Ca₂Pd₃SnGe₄ (P4̄m2, #115) | r2SCAN | imaginary part of the interband dielectric function at 3 eV: 12 | imaginary part of the interband dielectric function at 5 eV: 7.2
Zr₃TaRu₄ (Pmmm, #47) | r2SCAN | imaginary part of the interband dielectric function at 0.5 eV: 59 | imaginary part of the interband dielectric function at 0.75 eV: 38 | imaginary part of the interband dielectric function at 1 eV: 28 | imaginary part of the interband dielectric function at 1.25 eV: 24 | imaginary part of the interband dielectric function at 1.5 eV: 20 | imaginary part of the interband dielectric function at 2 eV: 22
AuGe₃Te₄ (Imm2, #44) | r2SCAN+rVV10 | imaginary part of the interband dielectric function at 0.5 eV: 52 | imaginary part of the interband dielectric function at 0.75 eV: 65 | imaginary part of the interband dielectric function at 1 eV: 62 | imaginary part of the interband dielectric function at 1.25 eV: 75 | imaginary part of the interband dielectric function at 1.5 eV: 68 | imaginary part of the interband dielectric function at 2 eV: 36
TmRh₂Ge₂ (I4/mmm, #139) | r2SCAN | imaginary part of the interband dielectric function at 3 eV: 9.5 | imaginary part of the interband dielectric function at 5 eV: 8.0
Y₃Cu₈Zn₃ (Immm, #71) | r2SCAN | imaginary part of the interband dielectric function at 0.5 eV: 119 | imaginary part of the interband dielectric function at 0.75 eV: 70 | imaginary part of the interband dielectric function at 1 eV: 47 | imaginary part of the interband dielectric function at 1.25 eV: 33 | imaginary part of the interband dielectric function at 1.5 eV: 22 | imaginary part of the interband dielectric function at 2 eV: 13
Mg₉InGa₂ (P4/mmm, #123) | r2SCAN | imaginary part of the interband dielectric function at 0.5 eV: 56 | imaginary part of the interband dielectric function at 0.75 eV: 31 | imaginary part of the interband dielectric function at 1 eV: 38 | imaginary part of the interband dielectric function at 1.25 eV: 53 | imaginary part of the interband dielectric function at 1.5 eV: 38 | imaginary part of the interband dielectric function at 2 eV: 17
SrRuIr2Ga4 (R-3m) | r2SCAN | imaginary part of the interband dielectric function at 0.5 eV: 14 | imaginary part of the interband dielectric function at 0.75 eV: 23 | imaginary part of the interband dielectric function at 1 eV: 28 | imaginary part of the interband dielectric function at 1.25 eV: 23 | imaginary part of the interband dielectric function at 1.5 eV: 22 | imaginary part of the interband dielectric function at 2 eV: 17
YCo₂Al₉ (P6/mmm, #191) | r2SCAN | imaginary part of the interband dielectric function at 0.5 eV: 39 | imaginary part of the interband dielectric function at 0.75 eV: 33 | imaginary part of the interband dielectric function at 1 eV: 29 | imaginary part of the interband dielectric function at 1.25 eV: 33 | imaginary part of the interband dielectric function at 1.5 eV: 45 | imaginary part of the interband dielectric function at 2 eV: 31
Mg4TaPd5 (P4/mmm) | r2SCAN | imaginary part of the interband dielectric function at 3 eV: 8.0 | imaginary part of the interband dielectric function at 5 eV: 6.1
La₂Au₄SnBi (P3̄m1, #164) | r2SCAN | imaginary part of the interband dielectric function at 0.5 eV: 73 | imaginary part of the interband dielectric function at 0.75 eV: 55 | imaginary part of the interband dielectric function at 1 eV: 32 | imaginary part of the interband dielectric function at 1.25 eV: 22 | imaginary part of the interband dielectric function at 1.5 eV: 20 | imaginary part of the interband dielectric function at 2 eV: 17
Ca₃Zn₈Al₃ (Immm, #71) | r2SCAN | imaginary part of the interband dielectric function at 3 eV: 11 | imaginary part of the interband dielectric function at 5 eV: 4.8
Mg₂GaSn (P4/mmm, #123) | r2SCAN | imaginary part of the interband dielectric function at 3 eV: 15 | imaginary part of the interband dielectric function at 5 eV: 2.2
Sr4Zn3Si5 (P-6m2) | r2SCAN | imaginary part of the interband dielectric function at 3 eV: 13 | imaginary part of the interband dielectric function at 5 eV: 6.6
Sr₂Ni₃AgAs₄ (P4̄m2, #115) | r2SCAN | imaginary part of the interband dielectric function at 3 eV: 8.2 | imaginary part of the interband dielectric function at 5 eV: 7.3
Ti₄Pd₅Zn (P4/mmm, #123) | r2SCAN | imaginary part of the interband dielectric function at 3 eV: 13 | imaginary part of the interband dielectric function at 5 eV: 9.7
Sc₅PdAu₄ (P4/mmm, #123) | r2SCAN | imaginary part of the interband dielectric function at 3 eV: 6.7 | imaginary part of the interband dielectric function at 5 eV: 8.9
Rh₈AuB₅ (C2/m, #12) | r2SCAN | imaginary part of the interband dielectric function at 0.5 eV: 80 | imaginary part of the interband dielectric function at 0.75 eV: 42 | imaginary part of the interband dielectric function at 1 eV: 31 | imaginary part of the interband dielectric function at 1.25 eV: 26 | imaginary part of the interband dielectric function at 1.5 eV: 22 | imaginary part of the interband dielectric function at 2 eV: 15
Nb₃ZnC₂ (P6₃/mmc, #194) | r2SCAN | imaginary part of the interband dielectric function at 0.5 eV: 29 | imaginary part of the interband dielectric function at 0.75 eV: 39 | imaginary part of the interband dielectric function at 1 eV: 38 | imaginary part of the interband dielectric function at 1.25 eV: 36 | imaginary part of the interband dielectric function at 1.5 eV: 38 | imaginary part of the interband dielectric function at 2 eV: 28
La₂Cu₄GaSn₃ (P4̄m2, #115) | r2SCAN | imaginary part of the interband dielectric function at 3 eV: 13 | imaginary part of the interband dielectric function at 5 eV: 8.5
Sc₂Ir₃Al (P6₃/mmc, #194) | r2SCAN | imaginary part of the interband dielectric function at 0.5 eV: 80 | imaginary part of the interband dielectric function at 0.75 eV: 55 | imaginary part of the interband dielectric function at 1 eV: 46 | imaginary part of the interband dielectric function at 1.25 eV: 41 | imaginary part of the interband dielectric function at 1.5 eV: 31 | imaginary part of the interband dielectric function at 2 eV: 18
Mo₂Pd₆Pt (C2/m, #12) | r2SCAN | imaginary part of the interband dielectric function at 3 eV: 22 | imaginary part of the interband dielectric function at 5 eV: 5.9
MgZn₄Al (Immm, #71) | r2SCAN | imaginary part of the interband dielectric function at 0.5 eV: 52 | imaginary part of the interband dielectric function at 0.75 eV: 36 | imaginary part of the interband dielectric function at 1 eV: 38 | imaginary part of the interband dielectric function at 1.25 eV: 38 | imaginary part of the interband dielectric function at 1.5 eV: 38 | imaginary part of the interband dielectric function at 2 eV: 27
HfTi₃Pd₂ (P4mm, #99) | r2SCAN | imaginary part of the interband dielectric function at 0.5 eV: 33 | imaginary part of the interband dielectric function at 0.75 eV: 41 | imaginary part of the interband dielectric function at 1 eV: 38 | imaginary part of the interband dielectric function at 1.25 eV: 33 | imaginary part of the interband dielectric function at 1.5 eV: 37 | imaginary part of the interband dielectric function at 2 eV: 25
CaRu₄P₁₂ skutterudite | r2SCAN | imaginary part of the interband dielectric function at 0.5 eV: 23 | imaginary part of the interband dielectric function at 0.75 eV: 22 | imaginary part of the interband dielectric function at 1 eV: 15 | imaginary part of the interband dielectric function at 1.25 eV: 7.9 | imaginary part of the interband dielectric function at 1.5 eV: 7.3 | imaginary part of the interband dielectric function at 2 eV: 4.2
Au₂CuSi (Imm2, #44) | r2SCAN | imaginary part of the interband dielectric function at 3 eV: 12 | imaginary part of the interband dielectric function at 5 eV: 5.8
MgZrPd₂Zn₂ (P3̄m1, #164) | r2SCAN | imaginary part of the interband dielectric function at 3 eV: 11 | imaginary part of the interband dielectric function at 5 eV: 6.9
Ta₆NbGa (Pm3̄, #200) | r2SCAN | imaginary part of the interband dielectric function at 0.5 eV: 114 | imaginary part of the interband dielectric function at 0.75 eV: 104 | imaginary part of the interband dielectric function at 1 eV: 75 | imaginary part of the interband dielectric function at 1.25 eV: 49 | imaginary part of the interband dielectric function at 1.5 eV: 38 | imaginary part of the interband dielectric function at 2 eV: 24
Au₂Zn₇ (P3̄m1, #164) | r2SCAN | imaginary part of the interband dielectric function at 3 eV: 14 | imaginary part of the interband dielectric function at 5 eV: 2.2
MgNiRh4Al2 (P4/mmm) | r2SCAN | imaginary part of the interband dielectric function at 0.5 eV: 26 | imaginary part of the interband dielectric function at 0.75 eV: 27 | imaginary part of the interband dielectric function at 1 eV: 35 | imaginary part of the interband dielectric function at 1.25 eV: 40 | imaginary part of the interband dielectric function at 1.5 eV: 32 | imaginary part of the interband dielectric function at 2 eV: 25
NaTa₃N₅ (Cmcm, #63) | r2SCAN | imaginary part of the interband dielectric function at 0.5 eV: 9.0 | imaginary part of the interband dielectric function at 0.75 eV: 9.6 | imaginary part of the interband dielectric function at 1 eV: 7.0 | imaginary part of the interband dielectric function at 1.25 eV: 9.6 | imaginary part of the interband dielectric function at 1.5 eV: 7.0 | imaginary part of the interband dielectric function at 2 eV: 3.4
TiPd₅In₂ (I4/mmm, #139) | r2SCAN | imaginary part of the interband dielectric function at 0.5 eV: 26 | imaginary part of the interband dielectric function at 0.75 eV: 40 | imaginary part of the interband dielectric function at 1 eV: 40 | imaginary part of the interband dielectric function at 1.25 eV: 31 | imaginary part of the interband dielectric function at 1.5 eV: 31 | imaginary part of the interband dielectric function at 2 eV: 47
PdPt4Zn2 (R-3m) | r2SCAN | imaginary part of the interband dielectric function at 3 eV: 11 | imaginary part of the interband dielectric function at 5 eV: 6.1